Simulation summary

Formula  Case  Functional  Remark  Mean C–C back-bond ICOHP before modification (intact bonds, lifted surface C bonded to 1 added Cl) [eV]  Mean ICOHP of the surviving back bonds to carbon after modification, for a lifted surface carbon atom bonded to 1 of the added chlorine atoms [eV]
initially clean diamond(100)-(2×1) with symmetric dimers after adsorption of 15.8 Cl atoms per nm²  surface area of 1.01 nm² per cell  r2SCAN+rVV10  a rebuilt layer, which a real surface needn't reach; from a provisional projection; r2SCAN+rVV10's magnetism here may be an artefact  -11.50  -15.43